Calculated properties

Be2SbN3 (Cmc2_1, No. 36) was studied in DFT-r2SCAN, where its mean electron mass equals 0.32 electron masses.